Calculated properties

(1 0 0) NbAsP surface [No. 12], film thickness 8.0 Å
functional: DFT-PBE
γ_surf: 1.42 J/m2

NbSiAs [P4/nmm], (100) surface, 5.2 Å film
functional: DFT-PBEsol
γ_surf: 2.19 J/m2

(0 0 1) AlMoB MAB phase surface [No. 63], film thickness 9.3 Å
functional: PET-OMat-S (machine-learned potential)
γ_surf: 2.67 J/m2

(101̄0) Al₂NP surface [No. 166], film thickness 5.5 Å
functional: revPBE
remark: doubtful: it includes the strain energy of another functional's geometry
γ_surf: 0.16 J/m2

(112̄0) PbBaSSe surface [No. 160], film thickness 4.5 Å
functional: SevenNet-0 (machine-learned potential)
γ_surf: 0.27 J/m2

(0 1 0) Ni₂GeSi surface [No. 11], film thickness 8.4 Å
functional: DFT-PBE
remark: doubtful: it includes the strain energy of another functional's geometry
γ_surf: 1.64 J/m2

(1 1 0) zinc-blende GaN surface, film thickness 7.9 Å
functional: DFT-PBEsol
γ_surf: 1.96 J/m2

(1 0 0) Ga₃Co surface [No. 136], film thickness 9.4 Å
functional: MACE-MPA-0 (machine-learned potential)
γ_surf: 1.38 J/m2

(1 0 0) Fe₂BaS₄ surface [No. 87], film thickness 10.9 Å
functional: r2SCAN+rVV10
remark: doubtful: it includes the strain energy of another functional's geometry
γ_surf: 0.46 J/m2

(112̄0) Al₂GaSb₃ surface [No. 156], film thickness 4.3 Å
functional: DFT (r2SCAN)
γ_surf: 0.51 J/m2

cuprite-type Ag2O [Pn-3m], (111) surface, 8.0 Å film
functional: vdW-DF-C09
remark: doubtful: it includes the strain energy of another functional's geometry
γ_surf: 0.79 J/m2

(1 0 0) Zn₃SSe₂ surface [No. 36], film thickness 11.7 Å
functional: DFT-PBEsol
γ_surf: 0.38 J/m2

LaCoSi [P4/nmm], (100) surface, 6.1 Å film
functional: vdW-DF-C09
remark: doubtful: it includes the strain energy of another functional's geometry
γ_surf: 1.61 J/m2

ScTaGe4 [F222], (110) surface, 4.5 Å film
functional: DFT-PBE
γ_surf: 1.00 J/m2

(101̄0) Al₅W surface [No. 182], film thickness 8.4 Å
functional: revPBE
remark: doubtful: it includes the strain energy of another functional's geometry
γ_surf: 2.06 J/m2

rock-salt CdTe [Fm-3m], (110) surface, 10.7 Å film
functional: DFT (LDA)
remark: doubtful: it includes the strain energy of another functional's geometry
γ_surf: 0.54 J/m2

(1 1 0) B2 AlPt surface, film thickness 8.7 Å
functional: DFT-PBEsol
γ_surf: 1.16 J/m2

(0001) hexagonal Y₂O₃ surface [No. 164], film thickness 17.7 Å
functional: PET-OMAD-S (machine-learned potential)
γ_surf: 0.86 J/m2
experiment: Y2O3 (cubic, Ia-3): mean surface energy = 1.66 J/m² (surface enthalpy)

Al4P2AsSb [R3m], (11-20) surface, 10.1 Å film
functional: DFT-PBE
γ_surf: 0.62 J/m2

Li4Ag2InBi [R3m], (11-20) surface, 9.3 Å film
functional: MACE-MPA-0 (machine-learned potential)
γ_surf: 0.52 J/m2

(1 0 0) Sn₅Li₂ surface [No. 127], film thickness 15.3 Å
functional: DFT (LDA)
remark: doubtful: it includes the strain energy of another functional's geometry
γ_surf: 0.61 J/m2

(101̄0) AgLi surface [No. 194], film thickness 10.2 Å
functional: PET-MAD-S 1.6 (machine-learned potential)
γ_surf: 0.75 J/m2

hexagonal Na3Bi [P63/mmc], (0001) surface, 14.0 Å film
functional: DFT (r2SCAN)
γ_surf: 0.37 J/m2

CoCu [P2/m], (001) surface, 6.1 Å film
functional: MEAM (force field)
γ_surf: 1.37 J/m2